Calculations on NiBSb2 (space group P21/c) with r2SCAN+rVV10 yield an enthalpy of formation of -0.06 eV/atom. Calculations on CaMgBe4P4 (space group I-4m2) with HSE06 yield a calculated band-gap energy of 1.59 eV. With HSE06, we obtain for Mg3MnScN4 (space group P2/c) a calculated minimum direct energy gap of 1.47 eV and a ρ_calc of 3.53 g/cm^3. Calculations on TaTc3O12 (space group Im-3m) with r2SCAN yield a magnetic moment per atom of 0.00 Bohr magnetons per atom. With r2SCAN+U, we obtain for AgCo(SeO4)2 (space group C2/m) an enthalpy of formation of -0.79 eV/atom. Calculations on AIS (AgInS2) (space group P21/m) with r2SCAN yield a shear modulus of 16 GPa and a modulus of elasticity in tension of 41 GPa. Calculations on SnS3 (space group P21/m) with HSE06 yield a calculated band-gap energy of 0.87 eV. Calculations on In4Sn3O12 (space group R3) with r2SCAN yield a V/N of 12.1 Å3/atom. Calculations on Y2RuO5 (space group I4/m) with r2SCAN yield a magnetic moment per atom of 0.00 Bohr magnetons per atom. With r2SCAN, we obtain for Zr2TiB2 (space group P4/mbm) a shear modulus of 111 GPa and a modulus of elasticity in tension of 271 GPa. With r2SCAN+rVV10, we obtain for Bi4Se5 (space group C2/m) (remark: without spin-orbit coupling) a calculated band-gap energy of 0.00 eV. Calculations on Cs3Ag3Bi2 (space group I-43m) with r2SCAN yield a V/N of 39.6 Å3/atom. Calculations on BiAl3O6 (space group R-3) with r2SCAN+rVV10 yield a V/N of 11.3 Å3/atom. With r2SCAN with the coupling to phonons, we obtain for Sc3Ni20P6 (space group Fm-3m) a linear specific heat coefficient at the r2SCAN level of 40.80 mJ/(mol K²). Calculations on Fe7B3 (space group P63mc) with r2SCAN yield a ρ_calc of 7.35 g/cm^3, an energy relative to the most stable decomposition products of 67 meV atom⁻¹, an atomization energy per atom of 5.28 eV/atom and a DOS(E_F) of 0.36 per eV per atom. With r2SCAN+U+rVV10, we obtain for MnCrF7 (space group C2) a V/N of 11.2 Å3/atom. With r2SCAN, we obtain for CsCl-type MgPd a ρ_calc of 6.91 g/cm^3, an atomization energy per atom of 3.62 eV/atom and a DOS(E_F) of 0.399 per eV per atom. With PBEsol+DMFT at 600 K with a fixed double counting, we obtain for V3Fe2C2 (space group I4/mmm) (double counting: fixed, bands: pbesol, kelvin: 600) a percentage of magnetic-ion-derived states at the poorer edge of the DMFT gap E_g, reported as 0 if E_g is zero or set by a wide band of 0.00 %. With r2SCAN+rVV10, we obtain for NaCdBi (space group P4/nmm) a ρ_calc of 6.72 g/cm^3, an energy relative to the most stable decomposition products of 12 meV atom⁻¹, an atomization energy per atom of 1.99 eV/atom and a DOS(E_F) of 0.00 per eV per atom. Calculations on FePTe (space group P21/c) with r2SCAN yield a magnetic moment per atom of 0.00 Bohr magnetons per atom. With r2SCAN, we obtain for Li2Mn5Al3 (space group R-3m) a bulk modulus K of 69 GPa. With r2SCAN+rVV10, we obtain for Cu3ZnO4 (space group P-43n) a maximum local magnetic moment of 0.57 μB, a μ_0M of 0.00 T and an E(lowest non-FM order) − E(FM) of -31 meV per magnetic atom. With r2SCAN+U, we obtain for Na2FeIrO6 (space group P21/c) a ρ_calc of 5.92 g/cm^3, an energy relative to the most stable decomposition products of 38 meV atom⁻¹ and a DOS(E_F) of 0.21 per eV per atom. With r2SCAN+rVV10, we obtain for PdPS (space group Pbcn) a V/N of 18.1 Å3/atom.